First-principles data

Crystal & Symmetry & Theory & Result \\
\hline
Zr$_2$MnGa$_2$ & P4/mbm & DFT (r2SCAN) & heat of formation -0.54 eV atom⁻¹ \\
La$_4$MgAg & P4/mmm & DFT (r2SCAN) & ρλ figure of merit along the worst transport axis 27.9 ×10⁻¹⁶ Ω m²; transport spin polarization P$_t$ 7 % \\